[MACE-MPA-0+D3(BJ) (machine-learned potential)] KO3RbSn2 (space group R-3m, #166): energy of formation = -1.62 eV per atom
[MACE-MPA-0 (machine-learned potential)] ordered TiSi0.5Ge0.5 (space group Pmn2_1, #31): energy of formation = -0.66 eV per atom